Computed values

Octylphosphonic acid adsorbed on amorphous HfO2 film surface with an areal OH density of 6.7/nm² (2.39 nm² cell) was studied in transition-state theory on optB88-vdW//r2SCAN+rVV10 (remark: not checked against measurements; one patch of a glass that a learned potential made), where its Arrhenius parameter E_a of molecular desorption at 250 °C equals 2.34 eV, its log10(k_des/s⁻¹) for molecular desorption at 150 °C equals -5.7, its log10(k_des/s⁻¹) for molecular desorption at 250 °C equals -0.3, its log10(k_des/s⁻¹) for molecular desorption at 350 °C equals 3.3 and its log10(k_des/s⁻¹) for molecular desorption at 450 °C equals 5.9.
(1,3-cyclohexadiene)(p-cymene)ruthenium adsorbed on a full inhibitor layer of acetylacetone (enol) (bound by Hacac → C5H7O2* + ½ H2; 3.4 per nm²) on clean TiN(100) (1.78 nm² cell) was studied in transition-state theory on optB88-vdW//r2SCAN+rVV10 (remark: not checked against measurements; its electronic state is in doubt; with estimated vibrations), where its Arrhenius parameter E_a of molecular desorption at 250 °C equals 0.84 eV, its log10(k_des/s⁻¹) for molecular desorption at 150 °C equals 8.9, its log10(k_des/s⁻¹) for molecular desorption at 250 °C equals 10.8 and its log10(k_des/s⁻¹) for molecular desorption at 350 °C equals 12.1.
Within transition-state theory on rev-vdW-DF2//r2SCAN+rVV10, tris(cyclopentadienyl)lanthanum adsorbed on a full inhibitor layer of (dimethylamino)trimethylsilane (bound by SiMe3(NMe2) → SiC5H14N* + ½ H2; 2.0 per nm²), less one molecule per cell, on clean W(110) (1.48 nm² cell) (remark: not checked against measurements; with estimated vibrations) is found to have an Arrhenius parameter E_a of molecular desorption at 250 °C of 2.41 eV, a log10(k_des/s⁻¹) for molecular desorption at 150 °C of -9.2, a log10(k_des/s⁻¹) for molecular desorption at 250 °C of -3.7 and a log10(k_des/s⁻¹) for molecular desorption at 350 °C of 0.1.
Within transition-state theory on rev-vdW-DF2//r2SCAN+rVV10, bis(cyclopentadienyl)cobalt adsorbed on a full inhibitor layer of acetylacetone (enol) (bound by Hacac → C5H7O2* + ½ H2; 2.5 per nm²), less one molecule per cell, on clean Ru(0001) (1.57 nm² cell) (remark: not checked against measurements; with estimated vibrations) is found to have an Arrhenius parameter E_a of molecular desorption at 250 °C of 0.98 eV, a log10(k_des/s⁻¹) for molecular desorption at 150 °C of 4.7, a log10(k_des/s⁻¹) for molecular desorption at 250 °C of 7.0 and a log10(k_des/s⁻¹) for molecular desorption at 350 °C of 8.5.
MoO2Cl2 adsorbed on a full inhibitor layer of phenylphosphonic acid (bound by PhPO3H2 + OH* → PC6H6O3* + H2O; 3.4 per nm²) on amorphous SiO2 with 4.1 OH per nm² (1.45 nm² cell) was studied in transition-state theory on rev-vdW-DF2//r2SCAN+rVV10 (remark: not checked against measurements; one patch of a glass that a learned potential made; the slab has a lower form; with estimated vibrations), where its Arrhenius parameter E_a of molecular desorption at 400 °C equals 0.81 eV, its log10(k_des/s⁻¹) for molecular desorption at 250 °C equals 10.1, its log10(k_des/s⁻¹) for molecular desorption at 400 °C equals 11.8 and its log10(k_des/s⁻¹) for molecular desorption at 550 °C equals 12.9.